{"compound": "clean GaN(10-10)", "system": "reaction N2H4(g) → N2H3* + H* (dissociative adsorption; N2H3 goes to the Ga atom and H to the N atom) at two bonded surface atoms (bare Ga and bare N), 1.32 nm² cell", "method": "r2SCAN+rVV10", "N-Ga bond length of the newly formed bond in the product [Å]": 1.93, "H-N bond length of the newly formed bond in the product [Å]": 1.02}